Formula & Space group & System & measured & Theory & Result \\
\hline
ilmenite-type lithium metaarsenate & - & biaxial ε$_∥$ = +1.6%, (0001) plane & - & PBEsol+D3(BJ) & calculated bandgap energy 3.25 eV \\
trigonal Cs$_4$WTeO$_6$ & P3, #143 & - & - & PBE & atomic volume 29.4 Å³/atom \\
Ba3ZrTi2O9 & P4/mmm & +1.5% shear strain between [100] and [001] & - & r2SCAN & energy relative to the unstrained structure 1.072 meV atom⁻¹; tangential stress 1.700 GPa \\
ZnO (zinc oxide) & - & sheet, +1.5% in-plane biaxial strain & - & PBEsol & VBM depth below vacuum 4.42 eV \\
monoclinic MgSnC$_2$N$_4$ & C2/m, #12 & - & - & PBE & a-axis lattice constant 9.968 Å; b lattice parameter 3.493 Å; c 6.412 Å; volumetric mass density 3.384 g/cm^3; nearest-neighbor distance averaged over all atoms 1.521 Å; conventional unit cell angle β 101.3 deg \\
MnFe2Pd3 & P4/mmm & +3% shear strain between [001] and [100] & - & PET-OMat-S (machine-learned potential) & energy relative to the unstrained structure 3.506 meV atom⁻¹; tangential stress 2.628 GPa \\
orthorhombic MgAl$_2$O$_4$ (magnesium aluminate) & Imma, #74 & under biaxial strain of +2.4% in the (010) plane, other dimensions fixed & - & PBE0@PBE & calculated bandgap energy 6.61 eV \\
MnS2 & Pa-3 & - & - & r2SCAN & magnetization M 0.33 Bohr magnetons per atom \\
tetragonal Mg$_2$SeS & P$\bar{4}$m2, #115 & - & - & PBEsol & second-order elastic constant C$_{33}$ 63.51 GPa; second-order elastic constant C$_{44}$ 24.39 GPa; Poisson's ratio ν$_H$ in the Hill approximation 0.358; polycrystalline longitudinal elastic wave velocity v$_l$ 5.221 km/s; polycrystalline transverse sound velocity 2.453 km/s; elastic-constant Debye temperature T$_D$ 283.9 K \\
Ru2Ir3Si10 & I4/mmm & - & - & LDA & volumetric mass density 7.838 g/cm^3; nearest-neighbor distance averaged over all atoms 2.442 Å; a-axis lattice constant 3.926 Å; c 29.14 Å; Ir-site bond length averaged over the 8 nearest neighbours 2.449 Å \\
monoclinic MnBi$_2$Se$_4$ & C2/m, #12 & biaxial ε$_∥$ = -1%, (001) plane & - & PBEsol & atomic volume 25.2 Å³/atom \\
monoclinic AgCuCr$_2$Se$_4$ & Cm, #8 & under biaxial strain of +3% in the (001) plane, other dimensions fixed & - & MACE-MPA-0 (machine-learned potential) & energy relative to the unstrained structure 17.87 meV atom⁻¹; mean in-plane normal stress in the tension-positive convention 4.295 GPa \\
BaSrRu2O6 & Amm2 & +1% uniaxial strain along [001] & - & vdW-DF-cx & atomic volume 12.7 Å³/atom \\
orthorhombic ScAlO$_3$ (scandium aluminate) & Imma, #74 & - & ScAlO3 (perovskite, Pnma): density = 4.28 g/cm³ & r2SCAN & volumetric mass density 4.197 g/cm^3; nearest-neighbor distance averaged over all atoms 1.914 Å; a-axis lattice constant 5.120 Å; b lattice parameter 7.393 Å; c 5.015 Å; Sc-site bond length averaged over the 12 nearest neighbours 2.586 Å \\
tetragonal VZrC$_2$ & P4/mmm, #123 & - & - & PBE & B$_0$ 241 GPa \\
Sr2AgAuBi2 & P-6m2 & - & - & PET-OMat-S (machine-learned potential) & formation energy per atom -0.65 eV/atom \\